Computed values

hybrid DFT (HSE06) run on tetragonal Al5Ni4Ti [P4/mmm] finished: density of states within about 0.2 eV of the Fermi level = 0.331 states/eV per atom
DFT (r2SCAN) run on trigonal Ga2PSb [P3m1], under uniaxial strain of +0.5% in the [1-100] direction finished: mean transverse strain = -0.104 %
DFT-LDA run on Pb2SnSTe2 [P3m1], at 1.5 GPa finished: volume = 28 Å³ per atom
DFT (r2SCAN) run on trigonal magnesium antimonide (Mg3Sb2) [P-3m1], under uniaxial strain of +0.5% in the [0001] direction (remark: doubtful) finished: lattice thermal conductivity along the c axis at 300 K = 1.567 W/(m K) [observed: unstrained Mg3Sb2 (P-3m1): thermal conductivity 1.4 W/(m K) (300 K)]
GAM run on rhombohedral Ca4ClIN2 [R-3m], biaxial ε∥ = -2.4%, (11-20) plane finished: energy relative to the unstrained cell = 9.504 meV/atom, mean in-plane stress, positive in tension = -2.845 GPa
MACE-MPA-0 (machine-learned potential) run on monoclinic gadolinium pyrosilicate (Gd2Si2O7) [C2/m] finished: shear modulus (Hill average) = 54.26 GPa, Young's modulus (Hill average) = 143.4 GPa, Poisson's ratio (Hill average) = 0.321, longitudinal speed of sound in a polycrystal = 6.246 km/s, transverse speed of sound in a polycrystal = 3.206 km/s, elastic Debye temperature = 445.7 K
r2SCAN+D3(BJ) run on monoclinic Hf2SeTe5 [Pm] finished: mean distance from Se to its nearest neighbour = 2.607 Å, mean distance from Te to its nearest neighbour = 2.815 Å
DFT (r2SCAN) run on CsTl2InBr4 [P2/m] finished: mean distance from the Cs site to its 6 nearest neighbours = 3.520 Å
DFT-LDA run on rhombohedral B2PSb [R3m] finished: formation energy = 0.1 eV per atom
AFQMC run on orthorhombic sodium bifluoride (NaHF2) [Pnnm] finished: cohesive energy = 3.683 eV/atom
DFT (r2SCAN) run on monoclinic AlKS2 [C2/c] finished: mean electronic relative permittivity = 3.270, long-wavelength refractive index (mean over directions) = 1.808
hybrid DFT (HSE06) run on rhombohedral Cu4Ni2Sb3Sn3 [R32] finished: density of states within about 0.4 eV of the Fermi level = 0.328 states/eV per atom, shear modulus (Hill average) = 34.42 GPa, Young's modulus (Hill average) = 92.13 GPa, highest zone-centre vibration of the computed cell = 239.8 cm⁻¹, energy of mixing from Ni2SnSb and Cu2SnSb in the P-6m2 structure = 6.650 meV/atom, Poisson's ratio (Hill average) = 0.338